Simulation summary

* a free-standing (-111) film of 6 cation layers cut from monoclinic (P21/c) Hf0.5Zr0.5O2, Hf and Zr in alternate planes, bare, doped with 2 Nd for Hf and 1 O vacancy per 44 Å² cell, dopants in the second cation layer: PBEsol on r2SCAN+rVV10 geometries (remark: the same calculation in r2SCAN+rVV10 missed its lab check; includes a move of the O vacancy to the surface) neodymium segregation energy relative to the mid-slab position, negative values favorable -0.447 eV per Nd